Formula	Case	Theory	Remark	Harmonic wavenumber [cm^-1]	Harmonic frequency of the deuterated isotopologue (D replacing H) [cm^-1]
alpha-cristobalite SiO<sub>2</sub> (101) surface carrying 4.9 × 10¹⁴ single silanols/cm²	band of the O-H stretch of weakly hydrogen-bonded OH bonded to Si and Zn (one mode per cell) at the reacting site before the step Zn-O-H* + Hf(NMe2)4 → Zn-O-Hf(NMe2)3* + HNMe2 (earlier: ZnMe2 binds at O-H and loses Me as CH4, then H2O replaces the grafted group's Me with OH, releasing CH4), 1.6 nm² supercell	r²SCAN+rVV10	such values missed their lab check in r2SCAN+rVV10	3673	2676